Simulation summary

Crystal  Space group  Case  Functional  Remark  Result
orthorhombic Ca4TeSeF4  Cmmm  (001) plane strained biaxially by +1%  PET-OMAD-S (machine-learned potential)  -  energy relative to the unstrained cell 1.034 meV/atom; mean in-plane stress, positive in tension 0.832 GPa
monoclinic ordered TlCu3Se1.5S0.5  Cm  -  r2SCAN  doubtful  hole mass (harmonic mean over directions) 0.333 m_e
ZrTiSi  Ima2  -  PBEsol  -  lowest optical phonon at the zone centre (negative if imaginary) 158.3 cm⁻¹; electron-phonon coupling constant λ 0.212; electrons' mean free path at 300 K 7.908 nm
tetragonal ordered Ga0.2Al0.8P0.4As0.6  I-4m2  -  LAK  -  volume 22 Å³ per atom
Mg2ZnO3  P21/m  -  HSE06  -  computed band gap 5.0 eV
InSnF5  Immm  -0.75% biaxial strain in the (001) plane  r2SCAN  -  volume 20 Å³ per atom
cubic niobium monoxide  Pm-3m  ε = +1% along [111], all other strain components zero  r2SCAN  -  lowest optical phonon at the zone centre (negative if imaginary) 126.7 cm⁻¹
tetragonal ordered Mg0.25Cd0.5Hg0.25S  I-42m  -  r2SCAN  -  lowest optical phonon at the zone centre (negative if imaginary) 41.86 cm⁻¹; mean electronic relative permittivity 5.498; long-wavelength refractive index (mean over directions) 2.345
orthorhombic CsBrF2  Pnnm  at 8 GPa  HSE06  -  computed smallest direct gap 5.060 eV
orthorhombic Cu2MgTiS2Se2  Fmm2  -  HSE06  -  computed band gap 1.8 eV
hexagonal Zr2GaN  P6_3/mmc  -  PBEsol  -  volume 16 Å³ per atom
rhombohedral InGa5NP4As  R3  -  r2SCAN  -  energy of formation -0.4 eV per atom